Computed values

- MoN2V (P-3m1): rSCAN cell volume per atom 9.3 Å³ per atom
- PbSc2TiO6 (R32), at 3 GPa: r²SCAN cell volume per atom 12.5 Å³ per atom
- Mn12P7V2 (P-6): PBE cell volume per atom 11.9 Å³ per atom
- Al5BN3P3 (Cm): MACE-MPA-0 (machine-learned potential) cell volume per atom 13.9 Å³ per atom